r²SCAN+U predicts that monoclinic chromium vanadium molybdenum oxide (Cr2VMoO8) in Cm has a largest atomic moment of 2.39 μB, a magnetisation of 0.66 T and a lead of parallel spins over the best other order of 7 meV per magnetic atom.
DFT (PBE) predicts that Cu4FeS5 in Cmc21 has a largest atomic moment of 2.71 μB, a magnetisation of 0.00 T, a size of the spin polarisation at Fermi level of 0.0 % and a lead of parallel spins over the best other order of -141 meV per magnetic atom.
DFT (r2SCAN) predicts that tetragonal ruthenium vanadium oxide (RuVO4) in I41md (remark: the magnetic order is undecided) has a largest atomic moment of 0.92 μB, a magnetisation of 0.19 T, a size of the spin polarisation at Fermi level of 96 % and a lead of parallel spins over the best other order of -15 meV per magnetic atom.
DFT (r2SCAN) gives cubic strontium lanthanum carbide (SrLaC3) in I213 a largest atomic moment of 0.18 μB, a magnetisation of 0.12 T, a size of the spin polarisation at Fermi level of 10 % and a lead of parallel spins over the best other order of 47 meV per magnetic atom.
r²SCAN+rVV10 gives trigonal rubidium copper iron chloride (Rb2CuFeCl6) in P-3m1 (remark: the magnetic order is undecided) a largest atomic moment of 3.84 μB, a magnetisation of 0.00 T and a lead of parallel spins over the best other order of -4 meV per magnetic atom.
DFT (r2SCAN) gives orthorhombic barium tantalum molybdenum oxide (Ba2TaMoO6) in Pmma a largest atomic moment of 1.26 μB, a magnetisation of 0.00 T and a lead of parallel spins over the best other order of -345 meV per magnetic atom.
r²SCAN+U gives triclinic potassium iron oxide (K13Fe4O17) in P1 (remark: the magnetic order is undecided) a largest atomic moment of 2.34 μB, a magnetisation of 0.09 T and a lead of parallel spins over the best other order of -1 meV per magnetic atom.
DFT (r2SCAN) gives orthorhombic gadolinium osmium boride (GdOsB4) in Pbam (remark: the magnetic order is undecided) a largest atomic moment of 6.93 μB, a magnetisation of 0.00 T, a size of the spin polarisation at Fermi level of 0.0 % and a lead of parallel spins over the best other order of -3 meV per magnetic atom.